First-principles data

| Formula | Symmetry | System | Functional | Remark | Hill-averaged shear modulus GH [GPa] | Polycrystalline Young's modulus (Hill) [GPa] |
|---|---|---|---|---|---|---|
| AlGaPd₂ | P4/mmm | periodic 2/2 multilayer | HSE06 | doubtful: the k-mesh, or the interpolation on it, may be too coarse | 40.05 | 110.7 |